Computed values

[PBEsol] orthorhombic Nb3Al5 (#47): DOS near EF (about ±0.2 eV) = 0.545 states/eV per atom
[r2SCAN+rVV10] trigonal Pt3SSe5 (#156): DOS near EF (about ±0.2 eV) = 0.156 states/eV per atom
[AM05+SOC] B2 ScRu (Pm-3m), -1.5% uniaxial strain along [110]: DOS near EF (about ±0.2 eV) = 0.916 states/eV per atom, average Fermi velocity = 5.116 10⁵ m/s
[PBE] Mg2Mn2N (P4/mmm), +1.5% uniaxial strain along [100] (remark: not the ground state): DOS near EF (about ±0.2 eV) = 0.611 states/eV per atom, spin polarization ratio near the Fermi energy = -21.55 %, largest on-site spin moment = 3.615 μ_B
[r²SCAN] ZrTaSi2 (Pmmm): DOS near EF (about ±0.2 eV) = 0.487 states/eV per atom
[rVV10] alpha-scandium, under biaxial strain of +2.25% in the (10-10) plane: DOS near EF (about ±0.2 eV) = 2.163 states/eV per atom, average Fermi velocity = 2.144 10⁵ m/s
[PBE] α-cobalt metal (#194): DOS near EF (about ±0.2 eV) = 0.813 states/eV per atom, average Fermi velocity = 3.865 10⁵ m/s, spin polarization ratio near the Fermi energy = -63.48 %, largest on-site spin moment = 1.674 μ_B [experiment: ordered moment = 1.72 μB (for Co, 0 K, neutron diffraction)]
[PBE] Mn6PtNi (P4/mmm): DOS near EF (about ±0.2 eV) = 1.243 states/eV per atom, spin polarization ratio near the Fermi energy = 8.54 %, largest on-site spin moment = 1.419 μ_B